In$_4$Ta$_3$Zr$_3$ [Amm2, orthorhombic] | PET-OMat-S (machine-learned potential) | G$_{VRH}$: 58.72 GPa | isotropic Young's modulus in the Voigt–Reuss–Hill (VRH) scheme: 150.9 GPa
rock salt hafnium monocarbide [Fm-3m, cubic], -3% isotropic strain within the (110) plane | MACE-MPA-0 (machine-learned potential) | softest optical mode frequency at q = 0 (negative if unstable): 403.7 cm^-1
Al2PAs [P3m1], +3% biaxial strain in the (0001) plane | MACE-MPA-0 (machine-learned potential) (remark: without LO-TO splitting) | highest optical phonon frequency at Γ: 369 cm^-1
HfZrSi2O8 [Pm] | SevenNet-0 (machine-learned potential) | formation enthalpy: -2.97 eV/atom
HfN$_4$Sr$_2$Zr [C2/m, monoclinic], under uniaxial strain of +4.5% in the [100] direction, other dimensions fixed | DFT (PBEsol) | strain energy per atom: 29.18 meV atom⁻¹ | uniaxial stress (tension positive): 14.44 GPa
AuS$_2$Sb [C2/m, monoclinic], external pressure of 1 GPa | optB88-vdW | Fermi-level density of states: 0.228 states/eV per atom | average v$_F$: 8.010 10⁵ m/s
Pt$_2$SiV [P2$_1$/m, monoclinic] | r2SCAN+rVV10 | DOS near E$_F$ (about ±0.2 eV): 0.659 states/eV per atom
Al4MgZnS8 [F-43m] | DFT (PBEsol) | electron effective mass m*: 0.40 mₑ
BiSbTe$_3$ [Cc, monoclinic] | r2SCAN meta-GGA | computed bandgap energy: 0.40 eV
ordered Hf$_{0.5}$Zr$_{0.5}$N [P-6m2, hexagonal], uniaxially strained by -0.5% along [1-100] | LAK (remark: doubtful) | average v$_F$: 4.605 10⁵ m/s
chalcopyrite lithium aluminum telluride | PET-OMat-S (machine-learned potential) | G$_{VRH}$: 13.37 GPa | isotropic Young's modulus in the Voigt–Reuss–Hill (VRH) scheme: 34.59 GPa | elastic stiffness constant C$_{11}$: 39.52 GPa | elastic stiffness constant C$_{12}$: 19.31 GPa | elastic stiffness constant C$_{13}$: 23.96 GPa | elastic stiffness constant C$_{33}$: 38.80 GPa
Li$_2$Se$_2$V [P-4m2, tetragonal], spin-unpolarized | DFT (PBEsol) | DOS near E$_F$ (about ±0.4 eV): 1.112 states/eV per atom | ΔE with respect to the FM-initialized state: 645.3 meV per V atom